DFT results

B–Cl bond scission of BCl* to B* + Cl* over Ru(0001) / rev-vdW-DF2 / B-Cl bond length in the transition state (breaking bond) 2.20 Å / rigid-slab imaginary frequency at the first-order saddle point, given as a positive number 151 cm⁻¹ / net adsorbate charge at the transition state from Bader analysis -0.26 e / ΔE_ZPE‡ for the forward reaction -0.01 eV